DFT results

the reaction Mo(PhEt)* → Mo* + PhEt* on Mo(110) precovered with 8.0 O per nm², 1.12 nm² cell, PhEt: ethylbenzene by rev-vdW-DF2 (remark: this method missed its lab check on clean surfaces' barriers; the layer rearranges into a higher form than its reference, and a lower one may exist; only an estimate, as no saddle converged) => reverse reaction barrier with respect to separately adsorbed products 1.76 eV
the reaction Si2H6* → SiH3SiH2* + H* on Rh(111) precovered with 4.0 Cl per nm², 1.01 nm² cell by rev-vdW-DF2 (remark: this method missed its lab check on clean surfaces' barriers; a bond is so stretched that an adsorbate may be little more than its pieces; an adsorbed state may be short-lived; the saddle is mainly another motion than the bond's breaking) => reverse reaction barrier with respect to separately adsorbed products 3.23 eV
elementary step Si2H6_ad → 2 SiH3_ad on Ru(0001) with a Si precoverage of 11.8 × 10¹⁴ atoms/cm², slab cell with a surface area of 1.02 nm² by optB88-vdW//rev-vdW-DF2 (remark: the same calculation in rev-vdW-DF2 missed its lab check on clean surfaces' barriers; the surface itself rearranges; the layer rearranges into a lower form than its reference; the layer has a lower arrangement that the search missed; a lower path, on which other bonds change too, may exist) => reverse reaction barrier with respect to separately adsorbed products 2.44 eV